Al2LaO6Y in I-42m, no. 121, under biaxial strain of -3.6% in the (001) plane, other dimensions fixed by DFT (PBEsol) → strain-induced change in total energy 43.83 meV/atom, half-trace of the in-plane stress tensor (compression negative) -20.33 GPa
Cd2Ta2O7 in Fd-3m, -3% biaxial strain in the (001) plane by DFT (PBEsol) (remark: doubtful) → strain-induced change in total energy 22.62 meV/atom